At the RPBE + dilute-defect thermodynamics level, ZrAl (Cmcm) (0.2 at.% excess Al) (remark: the same calculation in r2SCAN missed its lab check on diffusion in compounds) shows a sum of effective vacancy formation and migration energies for Zr vacancy diffusion along b at 300 °C of 4.14 eV, a Q_eff for Al interstitial-mediated diffusion, ∥ b, 300 °C (E_f + Em) of 3.43 eV and a Q_eff for Zr interstitial-mediated diffusion, ∥ b, 300 °C (E_f + Em) of 5.18 eV. At the r2SCAN + dilute-defect thermodynamics level, ZrSi (Cmcm) (0.2 at.% excess Zr) (remark: this method missed its lab check on diffusion in compounds; a lower path may exist) shows an apparent activation energy for diffusion parallel to c by the Zr vacancy mechanism at 300 °C, formation and migration energies combined of 7.54 eV, an Ea = E_f + Em for diffusion along [001] mediated by Si antisite-vacancy pairs at 300 °C, effective value of 13.83 eV and an apparent activation energy for diffusion parallel to c by the Zr interstitial mechanism at 300 °C, formation and migration energies combined of 7.55 eV. At the RPBE + dilute-defect thermodynamics level, Zr₄Al₃ (P6/mmm) (Zr-rich by 0.2 at.%) (remark: the same calculation in r2SCAN missed its lab check on diffusion in compounds; a lower path may exist) shows a total effective activation energy (vacancy formation plus migration) for diffusion perpendicular to the c axis by Zr vacancies at 300 °C of 5.38 eV, an effective activation energy of diffusion perpendicular to the c axis at 300 °C, Al interstitial mechanism, formation and migration included of 4.98 eV and an effective activation energy of diffusion perpendicular to the c axis at 300 °C, Zr interstitial mechanism, formation and migration included of 4.42 eV. According to r2SCAN + dilute-defect thermodynamics, ZrSi₂ (Cmcm) (Zr-rich by 0.2 at.%) (remark: this method missed its lab check on diffusion in compounds; a lower path may exist) has an Ea^eff (V_Zr, a axis, 300 °C), formation + migration of 8.31 eV, an Arrhenius activation energy of Da for the Si antisite-vacancy pair at 300 °C, including defect formation and migration of 11.15 eV, an Arrhenius activation energy of Da for the Zr antisite-vacancy pair at 300 °C, including defect formation and migration of 2.25 eV, an effective activation energy for divacancy-mediated diffusion along the a axis at 300 °C (formation + migration) of 5.83 eV and an effective activation energy for Zr interstitial-mediated diffusion along the a axis at 300 °C (formation + migration) of 4.73 eV.